Computed values

Formula  Symmetry  Method  Heat of formation [eV atom⁻¹]
SnSi4C  Imm2  DFT-r2SCAN  0.36